α-cristobalite SiO<sub>2</sub>(101) slab bearing 4.9 single silanols (≡Si-OH) per square nanometer of surface, band of the O-H stretch of OH bonded to Zr (the highest in wavenumber of 3 such; one mode per cell) at the reacting site before the step Zr-O-H* + HfCl4 → Zr-O-HfCl3* + HCl (earlier: ZrCl4 binds at O-H and loses Cl as HCl, then H2O replaces the grafted group's Cl with OH, releasing HCl (three times)), slab model with a cell area of 1.6 nm² / PBEsol (remark: such values missed their lab check in r2SCAN+rVV10) / harmonic vibrational wavenumber ν̃ 3819 1/cm